Simulation summary

MgGa2Te4 in R-3m by r²SCAN+rVV10 → shear modulus 17 GPa, elastic modulus (E) 44 GPa
Mg3Al2P4 in #111 by r2SCAN meta-GGA → shear modulus 44 GPa, elastic modulus (E) 109 GPa
CaHf(BO3)2 in #148 by r2SCAN meta-GGA → shear modulus 62 GPa, elastic modulus (E) 159 GPa
BaTeS3 in #62 by r2SCAN meta-GGA → shear modulus 15 GPa, elastic modulus (E) 37 GPa
Pt3Te8 in #148 by r2SCAN meta-GGA → shear modulus 33 GPa, elastic modulus (E) 81 GPa
Ti3C in #166 by DFT (PBEsol) → shear modulus 76 GPa, elastic modulus (E) 192 GPa
Cu7S4 in Pnma by r²SCAN+rVV10 → shear modulus 19 GPa, elastic modulus (E) 52 GPa
AgBe6Au11O24 in #12 by r²SCAN+rVV10 → shear modulus 54 GPa, elastic modulus (E) 144 GPa
Na3Zn4InF12 in #146 by r²SCAN+rVV10 → shear modulus 31 GPa, elastic modulus (E) 83 GPa
Sc2HfPt3SnSb2 in #119 by r²SCAN+rVV10 → shear modulus 65 GPa, elastic modulus (E) 168 GPa
La3Y2Hf5N10 in #12 by DFT (PBEsol) → shear modulus 139 GPa, elastic modulus (E) 341 GPa
BaPbAl4O2(BO3)4 in #2 by r2SCAN meta-GGA → shear modulus 27 GPa, elastic modulus (E) 70 GPa
Y9Co8Ga7 in #6 by r2SCAN meta-GGA → shear modulus 37 GPa, elastic modulus (E) 95 GPa
Be2GeSiN4 in Pmn21 by r2SCAN meta-GGA → shear modulus 174 GPa, elastic modulus (E) 415 GPa
Mn2Si in #129 by r2SCAN meta-GGA → shear modulus 95 GPa, elastic modulus (E) 235 GPa
Mg10P4N13F in #8 by r²SCAN+rVV10 → shear modulus 82 GPa, elastic modulus (E) 207 GPa
Ca2ZnGa in #225 by r2SCAN meta-GGA → shear modulus 27 GPa, elastic modulus (E) 66 GPa
AgHIF in #36 by r²SCAN+rVV10 → shear modulus 6 GPa, elastic modulus (E) 15 GPa
chromium silicon tritelluride (CrSiTe3) in #148 by r²SCAN+rVV10 → shear modulus 19 GPa, elastic modulus (E) 48 GPa
BaRu2As2 in #70 by r2SCAN meta-GGA → shear modulus 39 GPa, elastic modulus (E) 105 GPa
TbPdIn in P-62m by r2SCAN meta-GGA → shear modulus 25 GPa, elastic modulus (E) 70 GPa
melilite-type distrontium magnesium disilicate by r²SCAN+rVV10 → shear modulus 49 GPa, elastic modulus (E) 125 GPa
Li3Ge in #166 by r2SCAN meta-GGA → shear modulus 31 GPa, elastic modulus (E) 71 GPa
CoAlO2(OH)2 in #6 by r²SCAN+rVV10 → shear modulus 68 GPa, elastic modulus (E) 177 GPa
CsTaWN4 in R-3m by r²SCAN+rVV10 → shear modulus 23 GPa, elastic modulus (E) 61 GPa
alpha′-digallium trisulfide in #9 by r²SCAN+rVV10 → shear modulus 28 GPa, elastic modulus (E) 69 GPa
Ca8Mn15SiBP15 in P1 by r2SCAN meta-GGA → shear modulus 45 GPa, elastic modulus (E) 110 GPa
Ca3VO4 in #166 by r²SCAN+U → shear modulus 90 GPa, elastic modulus (E) 220 GPa
RbHf2TaN4 in #187 by r2SCAN meta-GGA → shear modulus 106 GPa, elastic modulus (E) 265 GPa
Zr4PdCuGe4P2S2 in #115 by r2SCAN meta-GGA → shear modulus 84 GPa, elastic modulus (E) 209 GPa
Sc5Hf3N8 in #166 by r2SCAN meta-GGA → shear modulus 184 GPa, elastic modulus (E) 439 GPa
bayerite ATH in #14 by r²SCAN+D4 → shear modulus 27 GPa, elastic modulus (E) 70 GPa